Compound & Case & Method & Remark & Result \\
\hline
interstitial O near the interface of a-SiO$_2$ on a-InGaZnO$_4$ (interface model 2) & amorphous SiO$_2$ layer, 1.9 Å away from interface 2, bonded to 1 oxygen when the charge is +1, and to 1 indium and 1 silicon when it is -2 & HSE06 & one site in one model; this method missed its lab check & transition level above valence band of amorphous InGaZnO4 (+1/0) 1.40 eV; transition level below conduction band of amorphous InGaZnO4 (+1/0) 1.23 eV; transition level above valence band of amorphous SiO2 (+1/0) 2.23 eV; transition level below conduction band of amorphous SiO2 (+1/0) 5.24 eV \\
Ga-on-Hf substitutional defect near the amorphous HfO$_2$/amorphous InGaZnO$_4$ heterointerface & distance to interface 2 = 1.7 Å, in a-HfO$_2$, O coordination number 6 & HSE06 & one site in one model; involves a charge at which the stack's own anions bond to each other; this method missed its lab check & transition level above valence band of amorphous InGaZnO4 (+1/-1) 1.87 eV; transition level below conduction band of amorphous InGaZnO4 (+1/-1) 0.75 eV; transition level above valence band of amorphous HfO2 (+1/-1) 1.39 eV; transition level below conduction band of amorphous HfO2 (+1/-1) 4.17 eV \\
N on O's site near the interface of amorphous Al2O3 on amorphous InGaZnO4 & 0.4 Å into the amorphous Al2O3 from interface 2, at a site bonded to 2 Al + 2 In & r2SCAN & one site in one model; a metastable level in HSE06; the glass itself may hold the carrier; includes a wider rearrangement of the stack; the same calculation in HSE06 missed its lab check & transition level above valence band of amorphous InGaZnO4 (+2/+1) 1.12 eV; transition level above valence band of amorphous InGaZnO4 (+1/0) 0.97 eV \\